DFT results

According to r²SCAN, AuRhLa (Pmma, #51) has an interband ε2 (3 eV) of 14 and an interband ε2 (5 eV) of 7.3. At the r²SCAN level, Rh6Hf5Sc (Cmmm, #65) shows a permittivity at 633 nm (ε1) of -3.9 and a permittivity at 633 nm (ε2) of 8.0.